Compound	Space group	Case	Method	Remark	Overall energy of reaction per atom etched [eV]
bulk solid Ga<sub>2</sub>O<sub>3</sub>	C2/m	etch reaction 1/2 Ga2O3(s) + 3 HCl(g) + CO(g) → GaCl3(CO)(g) + 1.5 H2O(g)	RPBE//r²SCAN+rVV10	only r2SCAN+rVV10 has a lab check's verdict	-1.17
α-AlF<sub>3</sub>(01-12) with an added AlF<sub>3</sub> monomer	-	reaction Al* + 3 F* + NH3(g) → AlF3(NH3)(g) at the added Al atom (originally bonded to 5 F), lateral cell area of 1.92 nm²	ωB97M-V//r²SCAN+rVV10	not checked against measurements	1.52
amorphous HfF<sub>4</sub>	-	reaction Hf* + 4 F* + 3 SiBr4(g) → Hf vacancy + HfFBr3(g) + 3 SiFBr3(g) at a top Hf atom (originally bonded to 6 F), lateral cell area of 1.39 nm²	RPBE//r²SCAN+rVV10	r2SCAN+rVV10 missed its lab check on which materials etch; one site of one small amorphous model	0.03
amorphous Al2O3 with 7.2 F per nm²	-	reaction Al* + 3 F* + 2 HBr(g) → Al vacancy + AlFBr2(g) + 2 HF(g) at a top Al atom (originally bonded to 2 O and 2 F), 1.11 nm² cell	r²SCAN+rVV10	this method missed its lab check on which materials etch; one patch of a glass that a learned potential made; the surface is metastable, as it has a lower form	3.76
NiCl2(10-14)	-	reaction Ni* + 2 Cl* + 2 CNCH3(g) → Ni vacancy + NiCl2(CNCH3)2(g) at a top Ni atom (originally bonded to 5 Cl), 1.44 nm² cell	HSE06-D3(BJ)//r²SCAN+rVV10	not checked against measurements; another spin state is close in energy	0.92
bulk solid ZrF<sub>4</sub>	C2/c	etch reaction ZrF4(s) + Hacac(g) → ZrF3(acac)(g) + HF(g)	rev-vdW-DF2//r²SCAN+rVV10	only r2SCAN+rVV10 has a lab check's verdict	1.77
(01-12) GaF<sub>3</sub> at the fivefold site	-	reaction Ga* + 3 F* + HNMe2(g) → Ga vacancy + GaF2(NMe2)(g) + HF(g) at a top Ga atom (originally bonded to 5 F), lateral cell area of 2.01 nm²	HSE06-D3(BJ)//r²SCAN+rVV10	r2SCAN+rVV10 missed its lab check on which materials etch	4.42
bulk solid HfO<sub>2</sub>	P21/c	etch reaction HfO2(s) + 4 iPrOH(g) → Hf(OiPr)4(g) + 2 H2O(g)	rev-vdW-DF2//r²SCAN+rVV10	only r2SCAN+rVV10 has a lab check's verdict	1.40
β-ZrF4(100)	-	reaction Zr* + 4 F* + 4 H2(g) → Zr vacancy + ZrH4(g) + 4 HF(g) at a top Zr atom (originally bonded to 6 F), 1.54 nm² cell	rev-vdW-DF2//r²SCAN+rVV10	r2SCAN+rVV10 missed its lab check on which materials etch	12.12
InF3(01-12)	-	reaction In* + 3 F* + HBr(g) → In vacancy + InF2Br(g) + HF(g) at a top In atom (originally bonded to 6 F), 1.17 nm² cell	ωB97M-V//r²SCAN+rVV10	r2SCAN+rVV10 missed its lab check on which materials etch	3.99
bulk ZnF2	P42/mnm	etch reaction ZnF2(s) + CO(g) → ZnF2(CO)(g)	RPBE//r²SCAN+rVV10	only r2SCAN+rVV10 has a lab check's verdict	1.19